Simulation summary

formula, symmetry, case, functional, remark, result
α-quartz SiO2, P3221, "As on O's site, net spin 1 μB at charge +2 and 0 μB at charge +1, in a metastable form at charge +1", DFT (r2SCAN), "it has rearranged away from the named sites; a lower electronic state was found; a lower state was found; such barriers missed their lab check, and real ones can be far lower", "classical thermal barrier for hole capture from the 1D configuration-coordinate model, starting charge state +1 0.60 eV; hole capture barrier from Marcus theory (initial charge state +1) 0.53 eV"
CHOH(ads) → CH(ads) + OH(ads) on Ir(111), -, -, rev-vdW-DF2, not checked against measurements, reaction energy with each species adsorbed separately -0.32 eV
monoclinic HfO2, P21/c, "As on Hf's site, charge 0, spin 1/2, about C1 symmetry, nucleus: As with 3 O at 1.79 to 1.81 Å, part of the defect and with the most spin", hybrid DFT (HSE06), this charge is never the stable one; the isotropic part lacks core polarization; in a test radical the isotropic part was over 25% off the all-electron value, arsenic-75 hyperfine tensor eigenvalue with the smallest absolute value 4977 MHz; ⁷⁵As principal hyperfine coupling constant of intermediate magnitude 4982 MHz; ⁷⁵As A-tensor principal value A3 (ordered by increasing magnitude) 5242 MHz
t-Hf0.5Zr0.5O2:Fe (P42/nmc) with 18.8% Fe on the cation sublattice and 4.69% charge-compensating V_O on the O sublattice, -, "cell and ions relaxed to zero stress, single Hf13Zr13Fe6O61 SQS cell", DFT (PBEsol), "the same calculation in r2SCAN+rVV10 missed its lab check; the tetragonal cell is distorted, and is tetragonal only on average", ΔE vs. Pca2_1 -22.3 meV per formula unit
hydroxylated cubic bixbyite Y2O3(111) with 3.1 bridging OH groups per nm², -, "reaction OH* + aniline → NHPh* + H2O (surface group's replacement), 1.94 nm² supercell", HSE06-D3(BJ)//r2SCAN+rVV10, not checked against measurements, "energy of adsorption before reaction, with negative values for bound states -1.68 eV; energy of reaction from isolated reactants to isolated products, at the best site identified -0.01 eV"
amorphous InZnO_x (In/Zn = 1/2), -, "O atom (bonded to 3 In; to 3 In and 1 Zn without the defect; 2.77 Å from the defect) at an O vacancy holding one H (charge +1; as H on metal; the missing O was bonded to 1 In and 3 Zn; nearest metals Zn at 1.6 Å, Zn at 2.3 Å, In at 2.3 Å, Zn at 2.9 Å and Zn at 3.6 Å)", LAK on r2SCAN geometries, such values missed their lab check; a learned potential made the glass; includes a lasting rearrangement of the glass, ¹⁷O quadrupolar coupling constant C_Q 1.62 MHz
low-density amorphous structure of InGaZnO4 at 5.24 grams per cubic centimetre, -, "In atom (neighbours O at 2.08, 2.09, 2.16 and 2.16 Å; H at 1.87 Å; nearest metal Ga at 3.17 Å; 1.87 Å from the defect) at an O vacancy holding one H (charge +1; as H on metal; the missing O was bonded to 2 In and 1 Ga; nearest metals In at 2.0 Å, Ga at 2.0 Å, In at 2.1 Å, Ga at 3.0 Å and In at 3.5 Å)", r2SCAN ΔSCF, "not checked against measurements; a learned potential made the glass; without the cell's charged background, about 0.2 eV higher per unit of positive charge", In 3d core-level binding energy shift relative to the In average in the defect-free film 0.13 eV
gas-phase dissociative ionization e⁻ + Hf(CH2SiMe3)Cl3 → HfCl3⁺ + CH2SiMe3 + 2 e⁻, -, -, r2SCAN-D4//ωB97X-D3(BJ), not checked against measurements, thermochemical onset at 0 K 11.14 eV
MoCl(NH2)⁺ formation from gaseous MoCl2(NH2)⁺ by neutral loss of Cl, -, -, ωB97M-V//ωB97X-D3(BJ), not checked against measurements, dissociation energy at 0 K 3.54 eV
clean Mo(110), -, "N atom (in C8H24N4Ta; bonded to 2 C and Ta; one of 2 alike) of reacted Ta(NMe2)5 (split into C8H24N4Ta (on Mo) and C2H6N (on Mo)), 0.89 nm⁻² coverage", r2SCAN on r2SCAN+rVV10 geometries, other products may be lower, Bader charge on N in the ground state -1.22 e; full span of initial-state N 1s XPS shifts within the set of like atoms (highest − lowest) 0.21 eV
LuRuGe, "Pnma, orthorhombic", "structure optimized with r2SCAN, axes chosen so that c > a > b", r2SCAN + Boltzmann transport with a constant mean free path, this method missed its lab check; so anisotropic that a polycrystal's value can lie far from the mean, "ordinary Hall coefficient R0 at 295 K in a weak field parallel to a (negative for electron-like carriers) 3.87 ×10⁻¹⁰ m³/C; weak-field ordinary Hall coefficient at 295 K with the magnetic field along the b axis 5.97 ×10⁻¹⁰ m³/C; RH (ordinary, B → 0, B ∥ c, T = 295 K, negative if electron-like) 4.71 ×10⁻¹⁰ m³/C; low-field ordinary Hall constant at 295 K, averaged over field directions (positive if hole-like) 4.85 ×10⁻¹⁰ m³/C"
amorphous InGaO_x (In/Ga = 3/1), -, "O atom (bonded to 3 In and 1 Ga at 1.98 to 2.29 Å), undefected host, quenched structure no. 3", LAK on r2SCAN geometries, such values missed their lab check; a learned potential made the glass, ¹⁷O quadrupolar coupling constant C_Q -1.97 MHz
S-substituted Al3Sc(111) (one Al replaced in the terminating Al/Sc plane), -, -, rev-vdW-DF2, "this method missed its lab check on pure metals; metastable, as the impurity lies lower away from the site", ΔE for host + H2S(g) → host with S replacing one Al + H2(g) + Al(s) -1.22 eV; ΔE_seg (this site minus the equivalent site at 4.9 Å depth) -1.18 eV
gaseous Se(iPr)Cl, -, name: chloro(isopropyl)selenium, B2GP-PLYP-D3(BJ)//ωB97X-D3(BJ), not checked against measurements, first vertical ionization energy 8.57 eV; IE_ad 8.47 eV; vertical electron affinity 0.06 eV; electron affinity E(optimized neutral) − E(optimized anion) 1.45 eV
Cr + La system (two neutral atoms in free space), -, "lowest-energy state found, with respect to the isolated atoms", scalar-relativistic LDA, not checked against measurements, pair interaction energy at an interatomic distance of 2.2 Å -3.067 eV
tetragonal rutile SnO2, -, "tin monovacancy paired with an oxygen monovacancy, minimum-energy configuration at every charge state", DD-r2SCAN, not checked against measurements, "lowest principal value of the elastic dipole tensor for q = -2, EF = E_VBM (positive = expansive) 3.2 eV; middle eigenvalue of the elastic dipole tensor, charge state -2, EF at the valence band maximum (positive for lattice expansion) 5.3 eV; largest elastic dipole eigenvalue at charge -2, Fermi energy at the valence-band maximum (positive if the lattice expands) 16.7 eV"